First-principles data

HSE06 predicts that the (C<sub>Si</sub>–N<sub>C</sub>) defect complex in 4H-SiC (4H polytype, charge 0, spin 1/2, on the hexagonal site of C and the quasi-cubic site of Si, about Cs symmetry, nucleus: C with 1 C at 1.57 Å and 3 Si at 1.91 to 1.93 Å, 1.57 Å from the atom with the most spin) has an A<sub>iso</sub>(¹³C) of -22.1 MHz, a ¹³C anisotropic hyperfine parameter b (A∥ = a + 2b) of 1.41 MHz, a net spin within the atom's Voronoi cell of 0.013 electrons, a l = 0 projected spin population in the atom's PAW sphere of -0.004 electrons and a l = 1 component of the spin population in the atom's PAW sphere of -0.010 electrons.